Computed values

monoclinic ordered Zr0.5Ti0.5GeSi in No. 3, +1% biaxial strain in the (001) plane, other dimensions held | MACE-MPA-0 (machine-learned potential) | strain energy 2.645 meV per atom | mean in-plane stress σ_∥ (positive = tensile) 2.532 GPa
orthorhombic ZrCaSi2 in No. 38, +2% biaxial strain in the (001) plane | PET-OMat-S (machine-learned potential) | strain energy 9.816 meV per atom | mean in-plane stress σ_∥ (positive = tensile) 3.782 GPa
rhombohedral B2NP in No. 160, +3% biaxial strain in the (0001) plane, other dimensions held | DFT (PBE) | strain energy 24.06 meV per atom | mean in-plane stress σ_∥ (positive = tensile) 13.75 GPa
HfTi3O8 in Cm, -0.5% biaxial strain in the (100) plane | MACE-MPA-0+D3(BJ) (machine-learned potential) | strain energy 0.476 meV per atom | mean in-plane stress σ_∥ (positive = tensile) -1.204 GPa